Simulation summary

At the hybrid DFT (HSE06) level, Al substituting for Si (site 4 of 4) in Ti3Si4C7 (R3m) (8.33% Al) shows a calculated largest eigenvalue gap in the neighborhood of the Fermi level of 1.064 eV and a calculated E_LUMO − E_HOMO of 0.000 eV. According to DFT-PBEsol, the (001) CuO8P2Sr2 surface (C2/m, monoclinic) (6.3 Å thick) (remark: not the ground state) has a CBM depth below vacuum of 4.93 eV. According to DFT-PBEsol, silicon on the arsenic site in AlAsIn3Sb3 (P3m1, trigonal) (sublattice concentration 1/4) has a density of states N(E) averaged over approximately EF ± 0.4 eV of 0.160 states/eV per atom. At the EAM (force field) level, Co12TaTi3 (Immm, orthorhombic) shows a volume per atom of 12.6 Å^3/atom.